According to HSE06, Ca2Pd3 (Immm) (remark: doubtful: it includes the strain energy of another functional's geometry) has a formation energy of -0.78 eV atom⁻¹.
According to PBEsol, trigonal Ga2BP3 (No. 156) (-1.5% biaxial strain in the (0001) plane) has a frequency of the lowest Γ-point optical mode (negative values denote imaginary frequencies) of 73.99 cm-1, an average κ_L at 300 K of 37.09 W m-1 K-1, a lattice thermal conductivity κ_⊥ (normal to c) at 300 K of 37.45 W m-1 K-1, a lattice thermal conductivity parallel to c (300 K) of 36.38 W m-1 K-1 and an isotopically pure lattice thermal conductivity κ_pure at 300 K, averaged over x, y and z of 39.14 W m-1 K-1.